Computed values

According to r2SCAN meta-GGA, IrInSn<sub>3</sub> (No. 51) has an average Bader charge of Ir of -1.26 e, an average Bader charge of In of 0.42 e and an average Bader charge of Sn of 0.28 e.

At the r2SCAN meta-GGA level, CaRhBN (No. 129) shows an average Bader charge of Ca of 1.51 e, an average Bader charge of Rh of -0.38 e, an average Bader charge of B of 0.97 e and an average Bader charge of N of -2.10 e.

At the r2SCAN meta-GGA level, Y<sub>5</sub>Sc<sub>4</sub>Ir<sub>4</sub> (No. 87) shows an average Bader charge of Y of 1.42 e, an average Bader charge of Sc of 1.25 e and an average Bader charge of Ir of -3.02 e.

According to r2SCAN meta-GGA, Ba<sub>2</sub>Ir<sub>4</sub>Sn<sub>3</sub>Sb (No. 115) has an average Bader charge of Ba of 1.29 e, an average Bader charge of Ir of -1.13 e, an average Bader charge of Sn of 0.54 e and an average Bader charge of Sb of 0.32 e.